Calculated properties

When Ce on B's site in zinc-blende BP [F-43m] is calculated with HSE06 hybrid DFT (remark: not checked against measurements), the zero-phonon transition energy for hole capture by the q = 0 defect is 1.03 eV, the Franck-Condon shift d_FC for capture of a hole by a center of charge 0 is 0.11 eV, the average vibrational quantum for hole capture by a center of charge 0 is 54 meV, the S (Huang–Rhys, lower bound) for h⁺ capture at q = 0 is 2.1, the crossing-point barrier for nonradiative multiphonon hole capture by the center in charge state 0 is 1.88 eV and the luminescence band maximum for radiative capture of a hole by the defect with charge 0 is 0.92 eV.
We ran PBEsol ΔSCF on r2SCAN geometries on an added O atom (bonded to 1 Si at 1.58 Å and 1 Ti at 1.84 Å with an angle of 134°; 1.8 Å into the amorphous SiO2 from the electrode's outer plane) at interstitial O (1.8 Å into the amorphous SiO2 from the electrode's outer plane) in a stack of amorphous SiO2 between TiN(001) electrodes with 1.7 more O per nm² (remark: atoms' shifts narrowly missed their lab check; one small model of the interface; the shift's zero is unsure by a few tenths of an eV) and found that its shift in the oxygen 1s core-electron binding energy from its mean between 3 and 5.5 Å from the metal in defect-free amorphous SiO2 is -2.04 eV, its O 1s core-level shift in the initial-state approximation, referenced to the average over sites 3–5.5 Å from the metal in defect-free a-SiO2 is -0.80 eV and its O 1s core-level shift due to final-state effects, taking as reference the mean line 3 to 5.5 Å from the metal in the defect-free amorphous SiO2 layer is -1.24 eV.
We ran r2SCAN on r2SCAN+rVV10 geometries on a C atom (in C8H18N2Ni; bonded to 3 H and C; C-C 1.50 Å) of the adsorbed product of the step Si-H* + Ni(iPr-amd)2 → Si-Ni(iPr-amd)* + HiPr-amd (iPr-amd = N,N'-diisopropylacetamidinato) on Si(100)-(2×1) with the dangling bond of every dimer atom saturated by one H (surface concentration Γ = 0.85 nm⁻²) (remark: the product may have lower forms) and found that its ground-state Bader charge of C is -0.02 e, its Bader charge of C with the core hole (hole charge included) is -1.14 e and its adsorbate Bader electron gain in the core-hole state (overstates charge transfer) is 0.29.
We ran HSE06 on r2SCAN geometries on an O atom (bonded to 2 In and 2 Ga; 2.96 Å from the defect) at an O vacancy holding one H (charge -1; as H on metal; the missing O was bonded to 2 Ga; nearest metals Ga at 1.4 Å, Ga at 1.7 Å, Ga at 2.6 Å, In at 2.9 Å and In at 3.5 Å) in amorphous In-Ga mixed oxide with a molar In-to-Ga ratio of 1:2 (remark: such values missed their lab check; a learned potential made the glass; metals trap two of the electrons, and in HSE06 such forms are almost never as stable as charge +1; the sign means little, as η is near 1) and found that its electric quadrupole coupling constant C_Q of the O-17 nucleus is -2.97 MHz.
We ran r2SCAN meta-GGA on N on O's site in ZrSiO4 [I41/amd] (net spin 2 μB at charge +3 and 1 μB at charge +2, in a metastable form at charge +2) (remark: one charge is never the lowest (negative U); the same atoms are lower as another defect; such values missed their lab check) and found that its energy released on relaxing charge state +3 from the equilibrium geometry of charge state +2 to its own is 1.39 eV, its Huang–Rhys factor S for relaxation in charge state +3 from the geometry of charge state +2 is 43, its effective vibrational quantum ħΩ at charge +3 along the generalized coordinate Q between charge states +3 and +2 is 27 meV, its energy released on relaxing charge state +2 from the equilibrium geometry of charge state +3 to its own is 1.75 eV, its Huang–Rhys factor S for relaxation in charge state +2 from the geometry of charge state +3 is 39 and its effective vibrational quantum ħΩ at charge +2 along the generalized coordinate Q between charge states +3 and +2 is 40 meV.
We ran r2SCAN meta-GGA on an O atom (bonded to 3 In and 1 Zn; 2.64 Å from the defect) at an O vacancy holding one H (charge +1; as H on metal; the missing O was bonded to 3 In and 1 Zn; nearest metals In at 1.8 Å, In at 2.0 Å, Zn at 2.2 Å, In at 2.4 Å and In at 3.4 Å) in amorphous In-Zn mixed oxide with a molar In-to-Zn ratio of 5:1 (remark: such values missed their lab check; a learned potential made the glass; includes a lasting rearrangement of the glass) and found that its electric quadrupole coupling constant C_Q of the O-17 nucleus is 1.68 MHz and its EFG tensor asymmetry is 0.50.
When niobium on the aluminum site in alpha-aluminum oxide [R-3c, rhombohedral] (charge -1, spin 3/2, about C3 symmetry, nucleus: O with 3 Al at 1.79 to 1.93 Å and 1 Nb at 2.11 Å, 2.11 Å from the atom with the most spin, mean of 3 alike) is calculated with DD-PBE0 on HSE06 geometries, the Fermi contact hyperfine coupling a_iso of ¹⁷O is -0.38 MHz, the anisotropic ¹⁷O hyperfine coupling constant b (A∥ = a + 2b) is 1.70 MHz, the oxygen-17 quadrupole coupling constant (QCC) is 2.20 MHz and the Voronoi atomic spin population ρ is 0.116 electrons.
We ran r2SCAN+rVV10 on C substituting for S in an isolated 2H-MoS2 monolayer biaxially stretched by 4% (remark: not checked against measurements) and found that its formation energy when neutral (from graphite and α-S) is 3.82 eV.